1. NaLa$_{2}$PaSe$_{6}$ (R3, no. 146): HSE06 hybrid DFT calculated band gap 2.9 eV
2. CsRbAl$_{2}$As$_{2}$O$_{7}$ (Imm2, no. 44): r2SCAN meta-GGA calculated band gap 4.1 eV
3. CrRhSbO$_{6}$ (P4$_{2}$nm, no. 102): HSE06 hybrid DFT calculated band gap 1.3 eV
4. Ni$_{3}$Pt$_{4}$ (R3, no. 146): r2SCAN meta-GGA calculated band gap 0.0 eV